substitutional defect Co_S in an unsupported 2H-MoS2 sheet one monolayer thick / r²SCAN+rVV10 (remark: not checked against measurements) / formation energy when neutral (from hcp Co and α-S): 4.10 eV
the gas-phase reaction Ti(NEt2)4 + H2O → Ti(NEt2)3(OH) + HNEt2 / ωB97M(2)//PBE0-D3(BJ) (remark: not checked against measurements; the barrier from the reactants' complex may be much higher) / enthalpy of activation at 298 K (one step, relative to separated reactants): -1.1 kJ/mol
gas-phase dissociative electron attachment e⁻ + ZnEt(OSiMe3) → Zn(OSiMe3) + C2H5⁻ / ωB97M-V//ωB97X-D3(BJ) (remark: not checked against measurements) / thermodynamic threshold (T = 0 K): 3.26 eV
Si dangling bond back-bonded to three C atoms near the Al2O3/4H-SiC(0001) interface, 0.9 Å into the 4H-SiC from interface 1, the Si face, (0001), of 4H-SiC against Al2O3, total charge 0, reaction: Si• + H2 → Si-H + H / RPBE (remark: one path at one site in one model; the end was held apart, and is no minimum; the H2 is bound to the site; the same calculation in HSE06 missed its lab check) / energy of the final state with respect to the neutral dangling bond plus free H2: 1.56 eV
atomic F on the Ir(111) surface, the most weakly bound atom of an adsorbed layer of 10.3 F atoms/nm² (6 per cell), with the others left on the surface, most stable site / rev-vdW-DF2 / F local vibrational mode (LVM) frequency, lowest of three, host frozen: 129 cm-1 / vibrational wavenumber of F in the frozen host (intermediate mode of three): 171 cm-1 / F vibrational frequency (highest of three modes, frozen lattice): 560 cm-1
β-Si3N4(0001) with 6.0 OH and 6.0 NH per nm², reaction O-H* + hexyne → O-(hexyne·H)* (hexyne = 3-hexyne), 1.50 nm² cell / rev-vdW-DF2//r²SCAN+rVV10 (remark: not checked against measurements; the slab has a lower form) / ΔE_rxn (separated reactants → adsorbed products, surface annealed): -1.39 eV
Si2CN4 in #41, interstitial lithium atom / DD-RSH-CAM / shortest Li–N bond length, q = +1: 2.16 Å
triply charged cation [Au(NH3)(H2O)3]³⁺ in water, square planar, singlet / B3LYP-D4/C-PCM with no outer waters / O-H bond distance (most positive H): 0.982 Å / vibrational zero-point energy: 310.0 kJ/mol / number of atoms coordinated to Au: 4
aqueous-phase reaction between H3PO4 and SiCl(SiH3)3 giving Si(SiH3)3(OP(O)(OH)2) and HCl, undissociated molecules at 1 mol/L in pure water, no explicit solvent / ωB97M-V/C-PCM//B3LYP-D4 (remark: checked against only a few measurements) / ΔG_rxn at 25 °C: 18.0 kJ/mol
reaction HI* → H* + I* on Sc/Si-terminated ScSi(010) (axes c < a < b) / harmonic transition-state theory on optB88-vdW//rev-vdW-DF2 (remark: the same calculation in rev-vdW-DF2 missed its lab check on barriers; the saddle is mainly another motion than the bond's breaking) / log10 of the forward rate constant in s⁻¹ at 200 °C: 12.0 / log10 of the forward rate constant in s⁻¹ at 300 °C: 12.1 / log10 of the forward rate constant in s⁻¹ at 400 °C: 12.2 / log10 of the probability of reaction per surface impingement from the gas at 300 °C: 0.0
surface formed by adsorbing HCl on bare rutile TiO2(110) at an areal density of 7.8 nm⁻², 1.15 nm² cell / r²SCAN+rVV10 (remark: a rebuilt layer, which a real surface needn't reach; sensitive to the slab's thickness) / E_vac(modified) − E_vac(unmodified), each relative to the potential deep in the slab: 1.32 eV
phosphosilicate glass with one P to eight Si (modelled as Si32P4O74), one HCl molecule, at one cell's bottleneck, in a ring of 9 Si, 1 P and 10 O atoms, centred 2.14 Å from the nearest atom of the undisturbed glass, closest contact H to O 2.06 Å, at the transition state / r²SCAN+rVV10 (remark: the glass is a bond-switching model; for the intact gas, which may also react with the glass; a lower path may be missing) / net charge of the molecule from Bader analysis: 0.02 e / intramolecular bond length: 1.283 Å / maximum displacement d_max of any glass atom: 0.74 Å / deformation energy of the glass: 0.68 eV